As measured, Ti (phase not stated) has a resistivity of 42 μΩ cm (293 K, pure bulk). Calculations on fcc Ti with r2SCAN yield a bulk resistivity at room temperature of 39.7 μΩ·cm.
With PBEsol, we obtain for Nb$_{3}$Ta [P4/mmm, #123] a bulk resistivity at room temperature of 17.6 μΩ·cm.
With r2SCAN, we obtain for rock-salt GaTe a bulk resistivity at room temperature of 17.2 μΩ·cm.
With PBEsol, we obtain for Ru$_{2}$GeTi [P4/mmm, #123] a bulk resistivity at room temperature of 26.4 μΩ·cm.